First-principles data

Formula; Case; Method; Remark; ⁶⁷Zn quadrupole coupling C_Q (eQV_zz/h) [MHz]; Electric-field-gradient (EFG) asymmetry η
In-Ga-Zn oxide (amorphous, 1:3:2 metal atomic ratio); "Zn atom (bonded to 4 O; to 5 O without the defect; 2.62 Å from the defect) at an O vacancy holding one H (charge -1; as H on metal; the missing O was bonded to 2 In, 1 Ga and 1 Zn; nearest metals Ga at 1.8 Å, In at 1.9 Å, Zn at 2.6 Å, In at 3.0 Å and Ga at 3.6 Å)"; r2SCAN meta-GGA; "such values missed their lab check; a learned potential made the glass; it may ionize in a larger cell; metals trap two of the electrons, and in HSE06 such forms are almost never as stable as charge +1"; 29.0; 0.17